r2SCAN meta-GGA predicts that ordered Ba0.5Sr0.5Au2 [P6/mmm] has a width of the photon-energy range with hyperbolic dispersion of 0.00 eV and a mean ε2 over 800–2500 nm (interband only, no Drude term) of 12.

r2SCAN meta-GGA gives MnPt5Ga [P4/mmm] a width of the photon-energy range with hyperbolic dispersion of 0.00 eV and a mean ε2 over 800–2500 nm (interband only, no Drude term) of 37.

r2SCAN meta-GGA predicts that Cu4LaZn8 [I4/mmm] has a width of the photon-energy range with hyperbolic dispersion of 0.00 eV and a mean ε2 over 800–2500 nm (interband only, no Drude term) of 54.

r2SCAN meta-GGA gives zirconium(III) nitride [P63/mmc] a width of the photon-energy range with hyperbolic dispersion of 0.26 eV and a mean ε2 over 800–2500 nm (interband only, no Drude term) of 6.2.

r2SCAN meta-GGA gives In4PtSc [Cmcm] a width of the photon-energy range with hyperbolic dispersion of 0.00 eV and a mean ε2 over 800–2500 nm (interband only, no Drude term) of 45.

r2SCAN+rVV10 predicts that BiGeLa4Te2 [P2/m] has a width of the photon-energy range with hyperbolic dispersion of 0.00 eV and a mean ε2 over 800–2500 nm (interband only, no Drude term) of 3.2.

r2SCAN+rVV10 gives AuBi5Ca6 [Cmmm] a width of the photon-energy range with hyperbolic dispersion of 0.00 eV and a mean ε2 over 800–2500 nm (interband only, no Drude term) of 17.

r2SCAN meta-GGA predicts that ScAu2Zn2 [I4/mmm] has a width of the photon-energy range with hyperbolic dispersion of 0.00 eV and a mean ε2 over 800–2500 nm (interband only, no Drude term) of 23.

r2SCAN meta-GGA gives NNiZr2 [Cmcm] a width of the photon-energy range with hyperbolic dispersion of 0.00 eV and a mean ε2 over 800–2500 nm (interband only, no Drude term) of 30.

r2SCAN meta-GGA gives CaIn4Mg [Immm] a width of the photon-energy range with hyperbolic dispersion of 0.00 eV and a mean ε2 over 800–2500 nm (interband only, no Drude term) of 39.

r2SCAN meta-GGA predicts that Zr2Co3Ge [R-3m] has a width of the photon-energy range with hyperbolic dispersion of 0.00 eV and a mean ε2 over 800–2500 nm (interband only, no Drude term) of 43.

r2SCAN meta-GGA predicts that CaRuGe3 [I4mm] has a width of the photon-energy range with hyperbolic dispersion of 0.00 eV and a mean ε2 over 800–2500 nm (interband only, no Drude term) of 39.